DFT results

Task: estimate the RPBE result for hafnium disilicide (Cmcm) (C49-type, c < a < b, shear on the (100) plane in the [001] direction, all other stresses relaxed).
Answer: Cauchy shear stress τ under 1.4% shear deformation 1.62 GPa, Cauchy shear stress τ under 3.5% shear deformation 4.00 GPa, Cauchy shear stress τ under 7% shear deformation 7.74 GPa and Cauchy shear stress τ under 10.5% shear deformation 11.0 GPa

Task: estimate the PBEsol result for Ru (Fm-3m) (in shear on (110) along [1-10], other stresses relaxed) (remark: past the first instability in r2SCAN).
Answer: Cauchy shear stress τ under 29.8% shear deformation 28.5 GPa and Cauchy shear stress τ under 31.5% shear deformation 25.2 GPa

Task: estimate the RPBE result for cobalt (P63/mmc) (fully relaxed (11-22)[-1-123] shear deformation).
Answer: Cauchy shear stress τ under 17.5% shear deformation 7.32 GPa

Q: What does PBEsol give for cobalt aluminide (Pm-3m) (fully relaxed (123)[-1-11] shear deformation)?
A: The Cauchy shear stress τ under 21% shear deformation is 11.0 GPa, the Cauchy shear stress τ under 24.5% shear deformation is 11.5 GPa, the Cauchy shear stress τ under 28% shear deformation is 12.1 GPa, the Cauchy shear stress τ under 31.5% shear deformation is 12.6 GPa, the Cauchy shear stress τ under 35% shear deformation is 12.6 GPa and the Cauchy shear stress τ under 38.5% shear deformation is 12.6 GPa.

Q: What does PBEsol give for iron (Im-3m) (fully relaxed (123)[-1-11] shear deformation) (remark: functionals differ widely for this metal)?
A: The Cauchy shear stress τ under 18.7% shear deformation is 8.92 GPa, the Cauchy shear stress τ under 21% shear deformation is 8.76 GPa and the Cauchy shear stress τ under 24.5% shear deformation is 7.60 GPa.

Task: estimate the RPBE result for cobalt disilicide (Fm-3m) (CaF2-type lattice under a superposed triaxial tension of 2 GPa, sheared in the (001) plane in the [110] direction, other stresses relaxed, referenced to the hydrostatic state) (remark: past the first instability in r2SCAN).
Answer: Cauchy shear stress τ under 31.5% shear deformation 21.0 GPa, Cauchy shear stress τ under 35% shear deformation 21.9 GPa, Cauchy shear stress τ under 38.5% shear deformation 21.8 GPa and Cauchy shear stress τ under 42% shear deformation 20.7 GPa

Task: estimate the RPBE result for NiAl (Pm-3m) (in shear on (112) along [11-1], other stresses relaxed) (remark: past the first instability in r2SCAN).
Answer: Cauchy shear stress τ under 14% shear deformation 8.28 GPa, Cauchy shear stress τ under 17.5% shear deformation 10.4 GPa, Cauchy shear stress τ under 21% shear deformation 12.3 GPa, Cauchy shear stress τ under 24.5% shear deformation 13.7 GPa, Cauchy shear stress τ under 28% shear deformation 14.3 GPa and Cauchy shear stress τ under 31.5% shear deformation 14.2 GPa

Q: What does PBEsol give for dimolybdenum carbide (Pbcn) (isotypic with ζ-Fe2N, a < c < b, shear on (010) toward [001], fully relaxed except for the applied shear)?
A: The Cauchy shear stress τ under 20.1% shear deformation is 20.5 GPa.

Task: estimate the PBEsol result for an ordered alloy with C on 1 of 8 Al sites in AlN (P63mc) (wurtzite structure, neutral Al7CN8 cell of symmetry Cm, in shear on (10-10) along [-12-10], other stresses relaxed) (remark: the cell distorts with no load, and only one orientation of that was followed).
Answer: Cauchy shear stress τ under 1.4% shear deformation 1.33 GPa, Cauchy shear stress τ under 3.5% shear deformation 3.28 GPa, Cauchy shear stress τ under 7% shear deformation 6.30 GPa, Cauchy shear stress τ under 10.5% shear deformation 8.87 GPa, Cauchy shear stress τ under 14% shear deformation 10.8 GPa and Cauchy shear stress τ under 17.5% shear deformation 11.7 GPa

Task: estimate the PBEsol result for calcium oxide (Fm-3m) (fully relaxed (111)[11-2] shear deformation) (remark: past the first instability in r2SCAN).
Answer: Cauchy shear stress τ under 42% shear deformation 21.6 GPa, Cauchy shear stress τ under 45.5% shear deformation 21.5 GPa and Cauchy shear stress τ under 49% shear deformation 21.1 GPa

Q: What does RPBE give for iridium oxide (P42/mnm) (rutile-type structure, shear on (110) along [001], other stresses relaxed) (remark: past the first instability in r2SCAN)?
A: The Cauchy shear stress τ under 30.3% shear deformation is 25.8 GPa, the Cauchy shear stress τ under 31.5% shear deformation is 25.6 GPa, the Cauchy shear stress τ under 32.4% shear deformation is 25.3 GPa and the Cauchy shear stress τ under 33.2% shear deformation is 24.0 GPa.

Task: estimate the PBEsol result for trimolybdenum silicide (Pm-3n) (Cr3Si-type phase, under pure shear stress on (001) along [010]).
Answer: Cauchy shear stress τ under 21% shear deformation 20.3 GPa, Cauchy shear stress τ under 24.5% shear deformation 21.8 GPa and Cauchy shear stress τ under 28% shear deformation 23.0 GPa

Task: estimate the r2SCAN result for gallium nitride (F-43m) (fully relaxed (111)[1-10] shear deformation).
Answer: Cauchy shear stress τ under 38.5% shear deformation 18.1 GPa and Cauchy shear stress τ under 42% shear deformation 16.6 GPa

Task: estimate the optB88-vdW result for boron nitride (P63/mmc) (layered hexagonal, shear on the (0001) plane toward [1-100], all other stress components held at zero).
Answer: Cauchy shear stress τ under 9.2% shear deformation 0.32 GPa, Cauchy shear stress τ under 9.6% shear deformation 0.31 GPa, Cauchy shear stress τ under 10.5% shear deformation 0.28 GPa and Cauchy shear stress τ under 14% shear deformation 0.00 GPa

Task: estimate the PBEsol result for tantalum disilicide (P6222) (C40 phase, pure shear stress on the (0001) plane in the [-12-10] direction).
Answer: Cauchy shear stress τ under 1.4% shear deformation 1.97 GPa, Cauchy shear stress τ under 3.5% shear deformation 4.89 GPa, Cauchy shear stress τ under 7% shear deformation 9.62 GPa, Cauchy shear stress τ under 10.5% shear deformation 14.0 GPa, Cauchy shear stress τ under 14% shear deformation 17.6 GPa and Cauchy shear stress τ under 17.5% shear deformation 20.1 GPa

Task: estimate the RPBE result for hafnium nitride (Fm-3m) (fully relaxed (111)[11-2] shear deformation).
Answer: Cauchy shear stress τ under 21% shear deformation 29.3 GPa and Cauchy shear stress τ under 24.5% shear deformation 32.1 GPa

Q: What does r2SCAN give for an ordered alloy formed by replacing 1 out of every 8 Ga atoms with Si in gallium arsenide (F-43m) (F-43m Ga7SiAs8 cell, zero net charge, (111)[11-2] shear deformation with all other strains free to relax)?
A: The Cauchy shear stress τ under 21% shear deformation is 3.86 GPa, the Cauchy shear stress τ under 24.5% shear deformation is 4.42 GPa, the Cauchy shear stress τ under 28% shear deformation is 4.86 GPa, the Cauchy shear stress τ under 31.5% shear deformation is 5.17 GPa, the Cauchy shear stress τ under 35% shear deformation is 5.42 GPa and the Cauchy shear stress τ under 38.5% shear deformation is 5.60 GPa.

Q: What does PBEsol give for tin dioxide (P42/mnm) (rutile-type structure, shear on (001) along [010], other stresses relaxed)?
A: The Cauchy shear stress τ under 1.4% shear deformation is 1.25 GPa, the Cauchy shear stress τ under 3.5% shear deformation is 3.12 GPa, the Cauchy shear stress τ under 7% shear deformation is 6.14 GPa, the Cauchy shear stress τ under 10.5% shear deformation is 8.98 GPa, the Cauchy shear stress τ under 14% shear deformation is 11.6 GPa and the Cauchy shear stress τ under 17.5% shear deformation is 13.9 GPa.

Task: estimate the r2SCAN result for zirconium nitride (Fm-3m) (fully relaxed (111)[-1-12] shear deformation).
Answer: Cauchy shear stress τ under 1.4% shear deformation 2.38 GPa, Cauchy shear stress τ under 3.5% shear deformation 5.87 GPa, Cauchy shear stress τ under 7% shear deformation 11.7 GPa, Cauchy shear stress τ under 10.5% shear deformation 17.1 GPa, Cauchy shear stress τ under 14% shear deformation 21.4 GPa and Cauchy shear stress τ under 17.5% shear deformation 24.6 GPa

Task: estimate the r2SCAN result for equiatomic iron-cobalt (Pm-3m) (fully relaxed (112)[-1-11] shear deformation).
Answer: Cauchy shear stress τ under 21% shear deformation 12.2 GPa, Cauchy shear stress τ under 22.3% shear deformation 12.3 GPa, Cauchy shear stress τ under 24.5% shear deformation 12.1 GPa and Cauchy shear stress τ under 28% shear deformation 10.9 GPa